{"formula": "F-terminated monoclinic HfO2(001) (7.6 bridging F/nm²)", "case": "O atom (bonded to N, and to Hf of the surface) of intact adsorbed N2O, surface concentration Γ = 0.95 nm⁻²", "xc": "r2SCAN+rVV10", "remark": "one of several forms of this termination; the surface is metastable, as it has a lower form", "bond length O-N [Å]": 1.20, "bond length O-Hf (to the surface) [Å]": 2.46, "height above the adsorbate-free surface's top heavy atom [Å]": 1.1}